Computed values

rev-vdW-DF2 run on solid C18H45B3N6 (SMILES CC(C)N(B1NB(N(C(C)C)C(C)C)NB(N(C(C)C)C(C)C)N1)C(C)C), molecular crystal, space group Cc, 2 formula units per primitive cell finished: mass density = 1.032 g/cc, unique-axis lattice constant = 11.391 Å, lowest optical phonon frequency at q = 0 = 20 cm-1